Calculated properties

With PET-OMAD-S+D3(BJ) (machine-learned potential), we obtain for Al2Ga2PAs2Sb (Amm2) ((1,1) superlattice) a transverse wave speed cT in a polycrystalline solid of 2.749 km/s and a Debye temperature (elastic) of 321.6 K.